Computed values

- ZnNa₂S₂ [P2₁/c, no. 14]: r²SCAN heat of formation -1.18 eV/atom
- Ta₃C [R3̄m, no. 166]: r²SCAN heat of formation -0.43 eV/atom
- Sr3Pd3In [Cmcm]: r²SCAN heat of formation -0.65 eV/atom
- Tl2PuI2Br4 [C2/m]: r2SCAN+U heat of formation -1.23 eV/atom